DFT results

barium metaantimonate (space group P-31m), (0001)-plane biaxial strain: -0.8%
functional: SevenNet-0 (machine-learned potential)
total energy per atom referenced to zero strain: 1.491 meV/atom
half-trace of the in-plane stress tensor (compression negative): -1.837 GPa